LiSbTe₂ (R-3m, rhombohedral) by HSE => theoretical electronic band gap 1.12 eV
KRhO₂ (R-3m, rhombohedral) by r²SCANh => theoretical electronic band gap 2.83 eV